Computed values

According to revPBE, the (001) face of rutile MoO2 (5.4 Å thin film) has an average DOS within approximately ±0.2 eV of the Fermi level of 0.255 states/eV per atom.

At the vdW-DF-C09 level, the (001) face of MnP-type NiSi (8.2 Å thin film) shows an average DOS within approximately ±0.2 eV of the Fermi level of 0.428 states/eV per atom.

At the GGA-PBE level, the (100) face of CoAgSn2 in No. 31 (5.8 Å thin film) shows an average DOS within approximately ±0.2 eV of the Fermi level of 0.838 states/eV per atom.

At the r²SCAN level, the (100) face of YCo2Ge2 in No. 139 (7.8 Å thin film) shows an average DOS within approximately ±0.2 eV of the Fermi level of 0.765 states/eV per atom.

According to DFT-LDA, the (101) face of W4Mo3 in No. 139 (9.3 Å thin film) (remark: doubtful) has an average DOS within approximately ±0.2 eV of the Fermi level of 0.784 states/eV per atom.

According to GGA-PBEsol, the (010) surface of WMo3 in Cmmm (6.7 Å film) (remark: doubtful) has an average DOS within approximately ±0.2 eV of the Fermi level of 0.869 states/eV per atom.

According to r2SCAN+D3(BJ), the (11-20) face of AgInSn in No. 156 (5.2 Å thin film) (remark: doubtful) has an average DOS within approximately ±0.2 eV of the Fermi level of 0.358 states/eV per atom.

According to GGA-PBE, the (11-20) face of Cu3Zn in No. 166 (7.6 Å thin film) has an average DOS within approximately ±0.2 eV of the Fermi level of 0.294 states/eV per atom.

According to GGA-PBE, the (100) surface of Ta2Se in P4/nmm (8.4 Å film) has an average DOS within approximately ±0.2 eV of the Fermi level of 1.050 states/eV per atom.

According to GGA-PBEsol, a (111) thin film of PtIn2 (roughly 15 angstroms thick) has an average DOS within approximately ±0.2 eV of the Fermi level of 0.391 states/eV per atom.

According to GGA-PBEsol, the (11-20) face of ordered Hf0.5Zr0.5Se2 in No. 166 (5.0 Å thin film) (remark: doubtful) has an average DOS within approximately ±0.2 eV of the Fermi level of 0.192 states/eV per atom.

At the GGA-PBEsol level, PtNiSi2 in No. 26 shows an average DOS within approximately ±0.2 eV of the Fermi level of 0.232 states/eV per atom.